crystal & space group & method & V/N [A^3/atom] \\
\hline
cubic NiPt & #221 & SevenNet-l3i5 (machine-learned potential) & 13.4 \\
CuAgCl2 & P-4m2 & MACE-MPA-0 (machine-learned potential) & 23.8 \\